Simulation summary

Formula  Method  Remark  Reaction enthalpy at 298 K [eV]
reaction MoHCp(CO)3(g) + 3/4 CH3OH(g) → Mo(s) + CpH(g) + 3/8 CH2CHCCH(g) + 3/2 CO2(g) + 3/4 HCHO(g)  ωB97M(2) with measured sublimation enthalpies  the same calculation in ωB97M-V missed its lab check  0.94
reaction RuCp2(g) + 25/2 O2(g) → Ru(s) + 10 CO2(g) + 5 H2O(g)  ωB97M(2) with measured sublimation enthalpies  the same calculation in ωB97M-V missed its lab check  -54.32